Simulation summary

- Sc6Pt5Ga (P2/m): DFT-r2SCAN reflectance at 450 nm 26 %, reflectance at 550 nm 43 %, reflectance at 633 nm 57 %, reflectance at 650 nm 59 %
- Sc₄CO₂N (I4/mmm): DFT-r2SCAN reflectance at 450 nm 26 %, reflectance at 550 nm 24 %, reflectance at 633 nm 22 %, reflectance at 650 nm 21 %
- Mg14GaSb (P-6m2): DFT-r2SCAN reflectance at 450 nm 85 %, reflectance at 550 nm 85 %, reflectance at 633 nm 84 %, reflectance at 650 nm 84 %
- Pt-Cu-Sn compound Pt₅Cu₂Sn (Pbam): DFT-r2SCAN reflectance at 450 nm 58 %, reflectance at 550 nm 65 %, reflectance at 633 nm 68 %, reflectance at 650 nm 68 %
- SrAt₃ (P2₁/m): r²SCAN+rVV10 reflectance at 450 nm 34 %, reflectance at 550 nm 39 %, reflectance at 633 nm 39 %, reflectance at 650 nm 40 %
- V-Co-Al compound VCoAl₂ (P4/mmm): DFT-r2SCAN reflectance at 450 nm 44 %, reflectance at 550 nm 47 %, reflectance at 633 nm 55 %, reflectance at 650 nm 55 %
- Cr2C (Pnnm): DFT-r2SCAN reflectance at 450 nm 47 %, reflectance at 550 nm 53 %, reflectance at 633 nm 61 %, reflectance at 650 nm 62 %
- Ca3Ag4Al2 (C2/m): DFT-r2SCAN reflectance at 450 nm 71 %, reflectance at 550 nm 71 %, reflectance at 633 nm 67 %, reflectance at 650 nm 67 %
- Nb4WMo3 (P4/mmm): DFT-r2SCAN reflectance at 450 nm 57 %, reflectance at 550 nm 53 %, reflectance at 633 nm 57 %, reflectance at 650 nm 59 %
- Co-V-In compound Co₂VIn (P4/mmm): DFT-r2SCAN reflectance at 450 nm 61 %, reflectance at 550 nm 55 %, reflectance at 633 nm 54 %, reflectance at 650 nm 55 %
- Hf-Zr-Zn-Ga compound Hf₃ZrZnGa₁₁ (P4mm): DFT-r2SCAN reflectance at 450 nm 61 %, reflectance at 550 nm 61 %, reflectance at 633 nm 59 %, reflectance at 650 nm 59 %
- Ag2Au3In (Pmmn): DFT-r2SCAN reflectance at 450 nm 57 %, reflectance at 550 nm 82 %, reflectance at 633 nm 86 %, reflectance at 650 nm 86 %
- nickel rhodium silicide (Ni₂RhSi₂) (C2/m): DFT-r2SCAN reflectance at 450 nm 45 %, reflectance at 550 nm 48 %, reflectance at 633 nm 48 %, reflectance at 650 nm 48 %
- yttrium zirconium phosphide (Y₅ZrP₆) (C2/m): DFT-r2SCAN reflectance at 450 nm 37 %, reflectance at 550 nm 38 %, reflectance at 633 nm 38 %, reflectance at 650 nm 37 %
- Mo-Pd-Pt compound Mo₂Pd₃Pt (Pmm2): DFT-r2SCAN reflectance at 450 nm 64 %, reflectance at 550 nm 60 %, reflectance at 633 nm 60 %, reflectance at 650 nm 60 %
- Ir-Zn compound Ir₂Zn₃ (C2/m): DFT-r2SCAN reflectance at 450 nm 56 %, reflectance at 550 nm 57 %, reflectance at 633 nm 58 %, reflectance at 650 nm 58 %